First-principles data

With r2SCAN meta-GGA, we obtain for Y2Rh3Zn (space group R-3m, no. 166) an interband ε2 averaged over 800–2500 nm of 41. With r2SCAN+U, we obtain for Bi2CoRhO6 (space group P21/c, no. 14) a Rh 4d orbital occupancy per atom of 7.1, an occupied Rh 4d band centre relative to EF of -3.05 eV, an O 2p orbital occupancy per atom of 5.0 and an occupied O 2p band centre relative to EF of -3.80 eV. Calculations on Zr2WB6 (space group P6/mmm, no. 191) with r2SCAN meta-GGA yield a W spin moment magnitude (with SOC) of 0.30 Bohr magnetons and a total spin magnetic moment with spin-orbit coupling of 0.46 μB per formula unit. Calculations on Ti5NbC5 (space group C2/m, no. 12) with r2SCAN meta-GGA yield a N(EF) of 0.34 per eV per atom. Calculations on Ca5AgAl2 (space group I4/mcm, no. 140) with r2SCAN meta-GGA yield a width of the photon-energy range with hyperbolic dispersion of 0.00 eV and an interband ε2 averaged over 800–2500 nm of 37. With r2SCAN meta-GGA, we obtain for Y3ScAg2 (space group P4/mmm, no. 123) an elastic stiffness C11 of 98.1 GPa, an elastic stiffness C12 of 38.6 GPa, an elastic stiffness C13 of 44.4 GPa, an elastic stiffness C33 of 92.3 GPa, an elastic stiffness C44 of 37.3 GPa and an elastic stiffness C66 of 30.7 GPa. With r2SCAN meta-GGA, we obtain for LaMg3Cu (space group P21/m, no. 11) a width of the photon-energy range with hyperbolic dispersion of 0.00 eV and an interband ε2 averaged over 800–2500 nm of 54. With r2SCAN meta-GGA, we obtain for Ca2SiS4 (space group Fddd, no. 70) a B/G of 2.36, a longitudinal sound velocity of 5.87 km/s, a transverse elastic wave velocity vt of 3.05 km/s, a Debye velocity of 3.41 km/s, a Debye temp. of 351 K and a minimum lattice contribution to the thermal conductivity of 0.80 W m⁻¹ K⁻¹. Calculations on Ba2V5O9 (space group P4/mmm, no. 123) with r2SCAN+U yield a net spin moment of 0.00 μB/atom. Calculations on Rb2LiGeBr5 (space group Cmc21) with r2SCAN+rVV10 yield an average Bader volume per Rb atom of 27.9 Å^3, an average Bader volume per Li atom of 3.9 Å^3, an average Bader volume per Ge atom of 18.4 Å^3 and an average Bader volume per Br atom of 40.9 Å^3. Calculations on Rb2LiAlAs2 (space group Ibam, no. 72) with r2SCAN+rVV10 yield an elastic stiffness C44 of 10.3 GPa, an elastic stiffness C55 of 23.3 GPa and an elastic stiffness C66 of 10.7 GPa. Calculations on Sc3Co (space group Immm, no. 71) with r2SCAN meta-GGA yield a volume of 20.0 A^3/atom. With r2SCAN meta-GGA, we obtain for NiRuP (space group F-43m, no. 216) a reflectance at 450 nm of 45 %, a reflectance at 550 nm of 56 %, a reflectance at 633 nm of 57 % and a reflectance at 650 nm of 59 %. With r2SCAN+rVV10, we obtain for BeBrCl (space group Ima2) a me* of 0.58 m_0. Calculations on Ba2Au4GaSi3 (space group P-4m2) with r2SCAN meta-GGA yield a colour parameter L* of 78, a color coordinate a* of -3, a CIELAB b* of 6 and a C* of 6. Calculations on Y2Rh4ZnGa3 (space group P-4m2, no. 115) with r2SCAN meta-GGA yield an EFG Vzz (Y) of -0.57 ×10²¹ V/m², an Y-site field-gradient asymmetry parameter of 0.97, an EFG Vzz (Zn) of 0.31 ×10²¹ V/m², a Zn-site field-gradient asymmetry parameter of 0.00, a size of the Zn NMR quadrupolar coupling CQ of 0.911 MHz and a highest zero-field quadrupole resonance frequency of the Zn nuclei of 0.273 MHz. Calculations on Ba3Zr2S7 (space group I4/mmm) with r2SCAN+rVV10 yield an average Bader volume per Ba atom of 27.7 Å^3, an average Bader volume per Zr atom of 11.9 Å^3 and an average Bader volume per S atom of 30.3 Å^3. Calculations on TiAuZn2 (space group F-43m, no. 216) with r2SCAN meta-GGA yield a mean Bader charge on titanium atoms of 1.41 e, a mean Bader charge on gold atoms of -1.39 e and a mean Bader charge on zinc atoms of -0.01 e. Calculations on Sr4Cu3In (space group Pmm2, no. 25) with r2SCAN meta-GGA yield a rigidity modulus of 12.7 GPa, an E of 33.2 GPa, a lateral contraction ratio ν of 0.30, a mass per unit volume of 4.48 g/cc, a modulus of hydrostatic compression of 27.6 GPa and a universal anisotropy factor AU of 1.5. Calculations on BaCoIrO6 (space group P312) with HSE06 hybrid DFT yield a calculated direct gap Eg^dir of 1.28 eV. Calculations on NbWMoCr (space group F-43m, no. 216) with r2SCAN meta-GGA yield a ΔHf of 0.05 eV/atom. Calculations on In2GeTe (space group I-42d) with r2SCAN+rVV10 yield an In 5s orbital occupancy per atom of 1.1, a centre of gravity of the occupied In 5s states with respect to the top of the valence band of -5.57 eV, an In 5p orbital occupancy per atom of 1.7, a Ge 4s orbital occupancy per atom of 1.3, a centre of gravity of the occupied Ge 4s states with respect to the top of the valence band of -8.33 eV and a Ge 4p orbital occupancy per atom of 3.0. Calculations on Ba3Al2Sb4 (space group Pnma) with r2SCAN+rVV10 yield a B/G of 1.78, a longitudinal sound velocity of 3.36 km/s, a transverse elastic wave velocity vt of 1.91 km/s, a Debye velocity of 2.12 km/s, a Debye temp. of 194 K and a minimum lattice contribution to the thermal conductivity of 0.38 W m⁻¹ K⁻¹. Calculations on Ca3Zn3Al (space group Cmcm) with r2SCAN meta-GGA yield a ratio of absorption cross-section to particle volume for a small sphere suspended in water at wavelengths of 400 to 700 nm of 27 μm²/μm³ and a ratio of absorption cross-section to particle volume for a small sphere suspended in water at wavelengths of 700 to 1350 nm of 4.2 μm²/μm³. Calculations on Sc3MnAl3Ge2 (space group P-62m, no. 189) with r2SCAN meta-GGA yield a net spin moment of 0.00 μB/atom. Calculations on Cs5Br4Cl (space group Immm, no. 71) with r2SCAN+rVV10 yield a hole effective mass along the b axis of 1.1 m_0, an effective hole mass parallel to a of 18 m_0 and a hole effective mass along [001] of 27 m_0. With r2SCAN meta-GGA, we obtain for Na5CuAs2 (space group P63/mmc, no. 194) a density-of-states mass of conduction electrons of 0.21 m_0, a Nc at 300 K of 2.4e+18 cm⁻³, a splitting between the lowest and second-lowest conduction bands of 0.94 eV, a hole effective mass mh* of 1.7 m_0, an effective hole mass for density of states calculations of 3.1 m_0 and a Nv at 300 K of 1.3e+20 cm⁻³. Calculations on C14H13N5OZn (space group P-1, no. 2) with r2SCAN+rVV10 yield an energy above the convex hull of 234 meV/atom, an atomisation energy per atom of 4.96 eV/atom and a mass per unit volume of 1.72 g/cc. With HSE06 hybrid DFT, we obtain for Rb2Ag2MgBr6 (space group C2/m) a calculated direct gap Eg^dir of 3.22 eV and a calculated E_gap with SO coupling of 3.20 eV. Calculations on Y2Cr2O7 (space group I41/a) with r2SCAN+U yield an average Bader volume per Y atom of 11.9 Å^3, an average Bader volume per Cr atom of 6.9 Å^3 and an average Bader volume per O atom of 12.2 Å^3. Calculations on FePtCu2 (space group I-4m2) with r2SCAN meta-GGA (remark: metallic, and in good metals electrons carry most of the heat) yield a B/G of 3.02, a longitudinal sound velocity of 4.72 km/s, a transverse elastic wave velocity vt of 2.26 km/s, a Debye velocity of 2.54 km/s, a Debye temp. of 324 K and a minimum lattice contribution to the thermal conductivity of 0.94 W m⁻¹ K⁻¹. Calculations on Li6IrO6 (space group R-3, no. 148) with HSE06 hybrid DFT yield a calculated direct gap Eg^dir of 2.32 eV.